DFT results

compound & symmetry & case & theory & remark & average electron effective mass [mₑ] \\
\hline
RbAlSe₂O₈ & P3̄m1, #164 & - & PBEsol & - & 0.49 \\
CdMg7S6Se2 & P3m1 & - & PBEsol+D3(BJ) & - & 0.25 \\
Cs₂N₃Br & P4/mbm, #127 & - & HSE06 & doubtful & 0.68 \\
In₂Al₃P₄Sb & Imm2, #44 & - & WC & doubtful & 0.34 \\
LiLa₂AgO₂S₂ & P4̄m2, #115 & - & vdW-DF-C09 & - & 0.40 \\
K₂FeSe₂ & Ibam, #72 & - & r2SCAN & doubtful & 1.76 \\
Hg₂Cd₃S₄Se & I4̄m2, #119 & - & r2SCAN & - & 0.08 \\
KAg₃HfTe₄ & P4̄3m, #215 & - & M06-SX & - & 0.42 \\
MgIn₂HfO₆ & R3̄, #148 & -1.5% uniaxial strain along [1-100], other dimensions held & optB88-vdW & - & 0.34 \\
Y₆MoO₁₂ & R3̄, #148 & - & HSE06 & doubtful & 3.65 \\
Ca₃Ga₃Si₂SbO₁₄ & P321, #150 & - & r2SCAN & - & 0.46 \\
Mo₂W₂S₇Te & P3m1, #156 & -0.8% uniaxial strain along [11-20] & GFN1-xTB (tight binding) & doubtful & 0.87 \\
MgAg₂SnS₄ & I4̄2m, #121 & - & HSE06 & - & 0.22 \\
La₃TiO₄Cl₅ & Pnma, #62 & -3% biaxial strain in the (100) plane, other dimensions held & r2SCAN & - & 2.14 \\
C₇H₆N₂ & P2₁, #4 & - & r²SCAN+D3(BJ) & - & 2.79 \\
Cd₂CoC₁₀N₄O₈H₁₄Cl₄ & P1̄, #2 & - & PBEsol & doubtful & 5.10 \\
orthorhombic ZnSiN₂ & - & - & PBEsol & - & 0.33 \\
C₅H₄N₂O₂ & P2₁/m, #11 & at 2 GPa & rVV10 & doubtful & 2.84 \\
AgAlGeSe₄ & I4̄, #82 & - & HSEsol & doubtful & 0.21 \\
GdSbO₄ & I4₁/a, #88 & - & PBEsol & - & 0.40 \\
LiAgNaTaTe₄ & P222, #16 & on the lattice of LiAgCuTaTe4 & PBEsol & doubtful & 1.50 \\
HfCl4 & P2/c & +2% biaxial strain in the (001) plane & rVV10 & - & 2.50 \\
P₂S₃ & P2₁/c, #14 & - & rev-vdW-DF2 & - & 1.21 \\
Mg₄MnSe₄Te & I4̄, #82 & - & PBEsol & - & 0.16 \\